According to PBEsol, interstitial H at the coincidence interface of Si-terminated CoSi2(111) with β-Si3N4(0001) (one solute atom per 0.49 nm², matched at 4:1 surface cells, rotated by 0°, Si3N4 strained by -1.2% and -1.2%) (remark: not checked against measurements; an idealized interface, with no sites tried inside the Si3N4) has a segregation energy from an interstitial site in bulk CoSi2 (negative if bound) (most stable site) of -1.40 eV.

According to r2SCAN, interstitial H at the Σ3 (112)[1-10] symmetric tilt grain boundary in fluorite CoSi2 (one solute atom per 1.04 nm²) (remark: not checked against measurements) has a segregation energy from an interstitial site in bulk CoSi2 (negative if bound) (most stable site) of -0.46 eV.

At the PBEsol level, interstitial F in the coincidence interface between Ta-terminated WC-type TaN(0001) and Si-terminated CoSi₂(111) (area per solute 0.86 nm², supercell with 7:12 surface cells, rotation angle 10.9°, in-plane strains in TaN of -2.2% and -2.2%) (remark: not checked against measurements; an idealized interface, with no sites tried inside the TaN) shows a segregation energy from an interstitial site in bulk CoSi2 (negative if bound) (most stable site) of -2.12 eV.

At the rev-vdW-DF2 level, interstitial H at the coincidence interface of Si-terminated CoSi2(111) with two sheets of graphene (1 solute atom/1.10 nm², supercell matching 3:7 surface cells, rotation θ = 10.9°, ε(graphene) = 0.1%, 0.1%) (remark: not checked against measurements; an idealized interface, with no sites tried inside the graphene) shows a segregation energy from an interstitial site in bulk CoSi2 (negative if bound) (most stable site) of -1.25 eV.